DFT results

PET-OMAD-S (machine-learned potential) gives a (100)-oriented surface of Zr<sub>6</sub>MoRh [I4/mmm, tetragonal] (7.0 Å thick layer) an E<sub>surf</sub> of 1.63 J m⁻². DFT-LDA gives a (110)-oriented surface of CaY<sub>8</sub> [I4/mmm, tetragonal] (22.6 Å thick layer) (remark: doubtful: it includes the strain energy of another functional's geometry) an E<sub>surf</sub> of 1.22 J m⁻². WC gives a (11-20)-oriented surface of PtPdNi<sub>2</sub> [R-3m, rhombohedral] (8.0 Å thick layer) (remark: doubtful: it includes the strain energy of another functional's geometry) an E<sub>surf</sub> of 2.39 J m⁻². optB88-vdW gives a (100)-oriented surface of Nb<sub>3</sub>WMo<sub>6</sub> [P2<sub>1</sub>/m, monoclinic] (15.0 Å thick layer) (remark: doubtful: it includes the strain energy of another functional's geometry) an E<sub>surf</sub> of 3.20 J m⁻². vdW-DF2 predicts that a (101)-oriented surface of TaPd<sub>5</sub>Al<sub>4</sub> [P4/mmm, tetragonal] (11.6 Å thick layer) (remark: doubtful: it includes the strain energy of another functional's geometry) has an E<sub>surf</sub> of 1.21 J m⁻². r2SCAN+rVV10 predicts that a (101)-oriented surface of CaPb [P4/mmm, tetragonal] (11.2 Å thick layer) (remark: doubtful: it includes the strain energy of another functional's geometry) has an E<sub>surf</sub> of 0.69 J m⁻². r²SCAN predicts that a (001)-oriented surface of HfNi<sub>2</sub>Te<sub>3</sub> [C2/m, monoclinic] (14.2 Å thick layer) has an E<sub>surf</sub> of 0.41 J m⁻². GGA-PBEsol predicts that the (100) surface of La3Ni [Pnma] (3.5 Å film) has an E<sub>surf</sub> of 1.12 J m⁻². HSE12 predicts that the (110) surface of FePt5Zn4 [P4/mmm] (7.9 Å film) (remark: doubtful: it includes the strain energy of another functional's geometry) has an E<sub>surf</sub> of 1.78 J m⁻². GGA-PBEsol gives a (110)-oriented surface of ordered Mg<sub>0.8</sub>Zn<sub>0.2</sub>In [P4/mmm, tetragonal] (8.9 Å thick layer) an E<sub>surf</sub> of 0.66 J m⁻². DFT-LDA gives a (110)-oriented surface of PdNiSb [F-43m, cubic] (8.3 Å thick layer) (remark: doubtful: it includes the strain energy of another functional's geometry) an E<sub>surf</sub> of 1.39 J m⁻². SevenNet-l3i5 (machine-learned potential) predicts that a (0001)-oriented surface of Sc<sub>4</sub>IrNi<sub>2</sub> [R-3m, rhombohedral] (14.4 Å thick layer) has an E<sub>surf</sub> of 0.56 J m⁻². r²SCAN gives the (100) surface of SrPdSi3 [I4mm] (10.7 Å film) an E<sub>surf</sub> of 0.87 J m⁻². GGA-PBEsol predicts that the (001) surface of MgNb2S4 [Pnnm] (5.0 Å film) has an E<sub>surf</sub> of 1.56 J m⁻². HSE gives a (010)-oriented surface of IrP<sub>2</sub> (iridium diphosphide) [P2<sub>1</sub>/c, monoclinic] (5.8 Å thick layer) (remark: doubtful: it includes the strain energy of another functional's geometry) an E<sub>surf</sub> of 1.80 J m⁻². GGA-PBEsol gives a (010)-oriented surface of TaIr<sub>5</sub> [Cmmm, orthorhombic] (5.8 Å thick layer) an E<sub>surf</sub> of 3.00 J m⁻². PBEsol+D3(BJ) gives a (100)-oriented surface of RbKMgH<sub>4</sub> [I4mm, tetragonal] (10.1 Å thick layer) (remark: doubtful: it includes the strain energy of another functional's geometry) an E<sub>surf</sub> of 0.55 J m⁻². GGA-PBEsol predicts that a (0001)-oriented surface of Rh<sub>2</sub>Pd [P-3m1, trigonal] (19.8 Å thick layer) has an E<sub>surf</sub> of 2.64 J m⁻². r²SCAN predicts that a (11-20)-oriented surface of CdGa<sub>2</sub>HfO<sub>6</sub> [P-3m1, trigonal] (5.1 Å thick layer) has an E<sub>surf</sub> of 1.04 J m⁻². PET-OMat-S (machine-learned potential) gives the (001) surface of Zr5C4N [Immm] (16.4 Å film) an E<sub>surf</sub> of 3.05 J m⁻². MACE-MPA-0+D3(BJ) (machine-learned potential) gives a (010)-oriented surface of BaPbHgO<sub>2</sub>Br<sub>2</sub> [Cm, monoclinic] (6.2 Å thick layer) an E<sub>surf</sub> of 0.54 J m⁻². r2SCAN+SOC predicts that the (10-10) surface of Ba5Ca [P-62m] (19.1 Å film) (remark: doubtful: the cells may differ in a second way, such as a distortion that only some of them made, so their differences needn't come from the stated change) has an E<sub>surf</sub> of 0.36 J m⁻². HISS predicts that a (100)-oriented surface of NiAgCu<sub>2</sub> [I4/mmm, tetragonal] (3.7 Å thick layer) (remark: doubtful: it includes the strain energy of another functional's geometry) has an E<sub>surf</sub> of 1.24 J m⁻². PET-OMat-S (machine-learned potential) gives a (100)-oriented surface of SrPtGa<sub>3</sub> [I4mm, tetragonal] (13.1 Å thick layer) an E<sub>surf</sub> of 0.74 J m⁻².